First-principles data

Cs₂PdF₃Cl in Amm2
functional: HSE06
remark: doubtful
hole effective mass (harmonic mean over directions): 3.267 m₀

In₂PbMo₂O₈ in R3̄m
functional: r2SCAN
hole effective mass (harmonic mean over directions): 2.028 m₀

CsRb2PO4 in I-42m
functional: TASK
remark: doubtful
hole effective mass (harmonic mean over directions): 5.057 m₀

RbBaP in F4̄3m
functional: WC
remark: doubtful
hole effective mass (harmonic mean over directions): 1.178 m₀

Ag₂CdSiSe₃Te in Cm
functional: r2SCAN
hole effective mass (harmonic mean over directions): 0.837 m₀

C₁₆H₆Cl₂N₄ in P2₁/c
functional: r2SCAN+D4
hole effective mass (harmonic mean over directions): 3.297 m₀

ZrTeS₄ in P2/m
functional: r2SCAN+D3(BJ)
hole effective mass (harmonic mean over directions): 0.215 m₀
Voigt–Reuss–Hill shear modulus: 23.57 GPa
Young's modulus (Voigt–Reuss–Hill average): 57.88 GPa
ν_H: 0.228

Al₂B₄SbPAs₄ in Cm
functional: HLE16
hole effective mass (harmonic mean over directions): 0.282 m₀

CdSiF₆ in R3̄
functional: MS2
remark: doubtful
hole effective mass (harmonic mean over directions): 2.756 m₀

ScGaAl₂O₆ in P3̄m1, in the unit cell of ScInAl₂O₆
functional: PBEsol
remark: doubtful
hole effective mass (harmonic mean over directions): 1.409 m₀

BaPtTeO₆ in P312
functional: PBEsol
remark: doubtful
hole effective mass (harmonic mean over directions): 4.566 m₀

ordered Zn₀.₁₂₅Cd₀.₈₇₅Se₀.₁₂₅Te₀.₈₇₅ in Pmm2
functional: LMBJ
hole effective mass (harmonic mean over directions): 0.334 m₀

Sn2MnTe2F2 in P-4m2
functional: PBEsol
remark: doubtful: the gap is so narrow that the bands may be inverted
hole effective mass (harmonic mean over directions): 0.611 m₀

sodium trifluorozincate in R3c
functional: BLYP+U
remark: doubtful
hole effective mass (harmonic mean over directions): 1.922 m₀

SnMg₂S₃ in P3m1
functional: r2SCAN
hole effective mass (harmonic mean over directions): 1.156 m₀

wurtzite zinc telluride in P6₃mc, biaxially strained by -2.4% in the (101̄0) plane, cell otherwise fixed
functional: r2SCAN
hole effective mass (harmonic mean over directions): 0.303 m₀
total energy per atom referenced to zero strain: 13.41 meV/atom
average in-plane stress (tensile positive): -3.188 GPa
observed: unstrained ZnTe (phase not stated): hole mass = 0.6 m_e (directional geometric average mass)

Na₃ClI₂ in Imm2
functional: PBEsol
remark: doubtful
hole effective mass (harmonic mean over directions): 1.718 m₀

LaZrSbO₆ in P312
functional: PBEsol+SOC
remark: doubtful
hole effective mass (harmonic mean over directions): 2.032 m₀

stannite Cu2ZnGeS4 in I-42m, +2% uniaxial strain along [001]
functional: PBEsol
hole effective mass (harmonic mean over directions): 0.241 m₀
median ħω of optical transitions: 3.989 eV
total energy per atom referenced to zero strain: 1.342 meV/atom
axial stress under uniaxial loading (tensile positive): 1.239 GPa

C₅H₈N₄O₄ in Cc, P = 6 GPa
functional: LDA
hole effective mass (harmonic mean over directions): 2.232 m₀

Sr₄Hf₃O₁₀ in I4/mmm, P = 10 GPa
functional: r2SCAN
hole effective mass (harmonic mean over directions): 1.328 m₀

C₇H₅As in Pc
functional: rev-vdW-DF2
remark: doubtful
hole effective mass (harmonic mean over directions): 1.729 m₀

2H delafossite silver aluminium oxide, +2.25% [0001]/[112̄0] shear strain
functional: PBEsol
remark: doubtful: two programs disagree under PBEsol
hole effective mass (harmonic mean over directions): 3.332 m₀

mercury(II) selenide in P3₂21
functional: mBJ
hole effective mass (harmonic mean over directions): 1.442 m₀
observed: HgSe (zinc blende, F-43m): hole mass = 0.78 m_e

C₆H₁₈Cr₂N₁₂ in R3̄, P = 2 GPa
functional: r2SCAN+rVV10
remark: doubtful
hole effective mass (harmonic mean over directions): 7.515 m₀

RbCrS₂O₈ in P3̄, +3.6% [0001]/[11̄00] shear strain
functional: HSE06
remark: doubtful
hole effective mass (harmonic mean over directions): 5.345 m₀

C₂₀H₈N₂S₄ in P2₁, P = 6 GPa
functional: optPBE-vdW
hole effective mass (harmonic mean over directions): 1.363 m₀

LaScWO6 in P312
functional: GAM
hole effective mass (harmonic mean over directions): 2.631 m₀

C18H14O2S2 in P-1, at 2 GPa
functional: OFR2
hole effective mass (harmonic mean over directions): 1.391 m₀

C20H20S2 in P-1, at 2 GPa
functional: SCC-DFTB+LJ (tight binding)
remark: doubtful
hole effective mass (harmonic mean over directions): 7.894 m₀

gamma-tungstia, +4.5% [010]/[001] shear strain
functional: r2SCAN
hole effective mass (harmonic mean over directions): 2.271 m₀
total energy per atom referenced to zero strain: 3.720 meV/atom
τ: 1.578 GPa

Ca₄MgSe₅ in R3̄m
functional: r2SCAN
hole effective mass (harmonic mean over directions): 0.486 m₀